## Ge2 Mg1 O6 Pb1 [No. 15]
r2SCAN results
magnetic moment per atom: 0.00 μ_B/atom